Simulation summary

According to r²SCAN, N_O with added F near the a-SiO2/a-InGaZnO4 interface (3.0 Å into the amorphous InGaZnO4 from interface 1) (remark: one site in one model; includes a wider rearrangement of the stack; an unsure charge correction; its depth differs with its charge; not checked against measurements) has an E_B, positive when bound, relative to interstitial F 5.1 Å deep in amorphous InGaZnO4, E_F = E_VBM of amorphous InGaZnO4 of 1.11 eV, a fluorine binding energy with respect to interstitial F 5.1 Å into amorphous InGaZnO4 (positive = bound), Fermi level in the middle of the amorphous InGaZnO4 band gap of 1.11 eV and an E_bind (> 0 if bound) relative to interstitial F 5.1 Å into amorphous InGaZnO4, E_F at CBM (a-InGaZnO4) of 0.41 eV.